missing oxygen atom in the amorphous SnO2 network was studied in HISS (remark: a learned potential made the glass; leaves out levels buried in the valence band; some of its traps are shallow in r2SCAN, and may ionise in a larger cell), where its standard deviation over sites of the filled Kohn-Sham defect level (charge 0) equals 0.50 eV.

Within HISS, one H substituting for O in amorphous In-W-Zn oxide (In:W:Zn = 3:1:2) (remark: a learned potential made the glass; not checked against measurements; leaves out levels buried in the valence band) is found to have a standard deviation over sites of the filled Kohn-Sham defect level (charge -1) of 0.39 eV.

Within r2SCAN, interstitial H in amorphous In2O3 (in cells of 150 atoms) (remark: a learned potential made the glass; not checked against measurements; leaves out levels buried in the valence band; some of its traps are shallow in r2SCAN, and may ionise in a larger cell) is found to have a standard deviation over sites of the filled Kohn-Sham defect level (charge -1, as a hydroxyl beside two trapped electrons) of 0.21 eV.

Within HISS, H interstitial in amorphous In-Sn-Zn-O (In:Sn:Zn = 1:1:1) (remark: a learned potential made the glass; not checked against measurements; leaves out levels buried in the valence band; some of its traps are shallow in r2SCAN, and may ionise in a larger cell) is found to have a standard deviation over sites of the filled Kohn-Sham defect level (charge -1, as a hydroxyl beside two trapped electrons) of 0.59 eV.